DFT results

crystal; space group; method; result
Ca3Hg2; P4/mbm; r2SCAN meta-GGA; "calcium 3d density of states at the Fermi energy per eV per calcium atom 0.61; mercury 5d density of states at the Fermi energy per eV per mercury atom 0.010"
monoclinic RaVF₆; #12; r²SCAN+U; "n(V 3d) per atom summed over filled states 2.7; occupied V 3d band centre relative to the VBM -4.19 eV; n(F 2p) per atom summed over filled states 5.6; occupied F 2p band centre relative to the VBM -4.06 eV"